Simulation summary

compound; symmetry; theory; result
La8GeP3Te4; R-3m; r2SCAN+rVV10; states at Fermi level with spin-orbit coupling 0.42 per eV per atom
NaLiCuF4; Imma; r2SCAN; electron effective mass 9.70 electron masses
Y6IrCu5; Cmmm; r2SCAN; "electrons per atom (filled shells, Y 4d) 2.2; band centre from the Fermi level (filled shells, Y 4d) -2.13 eV; electrons per atom (filled shells, Ir 5d) 8.1; band centre from the Fermi level (filled shells, Ir 5d) -2.60 eV; electrons per atom (filled shells, Cu 3d) 9.7; band centre from the Fermi level (filled shells, Cu 3d) -3.12 eV"
Ba3Pd3Au2; Cmcm; r2SCAN; "absorption of a small sphere in water (400 to 700 nm) 20 μm²/μm³; absorption of a small sphere in water (700 to 1350 nm) 8.3 μm²/μm³"
C8H9NO; P-1; r2SCAN+rVV10; "mean Bader basin volume (C) 10.0 Å³; mean Bader basin volume (H) 6.0 Å³; mean Bader basin volume (O) 17.6 Å³; mean Bader basin volume (N) 13.5 Å³"
Pd6Cu2B; Fm-3m; r2SCAN; volume 14 Å³ per atom
Ba3Si; Pnma; r2SCAN+rVV10; volume 44 Å³ per atom
K3Y2ScO6; C2/m; HSE06; calculated band gap 5.5 eV
Ge2P2S6; Pc; r2SCAN+rVV10; electron effective mass 0.84 electron masses
K3Sb4O10(BO3); P-1; r2SCAN; formation energy -1.9 eV per atom
C22H28N4O6; P-1; r2SCAN+rVV10; electron effective mass 3.10 electron masses
SrAgScTe3; Cmcm; r2SCAN+rVV10; bulk modulus 44 GPa
RbIrS2; R3m; r2SCAN; distance to the next valence band 0.57 eV
CaIr2Ga5; Immm; r2SCAN; "colour CIELAB (L*) 78; colour CIELAB (a*) -2; colour CIELAB (b*) -1; colour CIELAB (C*) 2"
Ti4V9Al11; Cmmm; r2SCAN; "field gradient Vzz (Ti) -1.57 ×10²¹ V/m²; field gradient's asymmetry (Ti) 0.72; quadrupole coupling size (Ti) 9.37 MHz; highest NQR line (Ti) 1.90 MHz"
Rh2CuAl4; P4/mmm; r2SCAN; "reflectance (450 nm) 32 %; reflectance (550 nm) 52 %; reflectance (633 nm) 79 %; reflectance (650 nm) 82 %"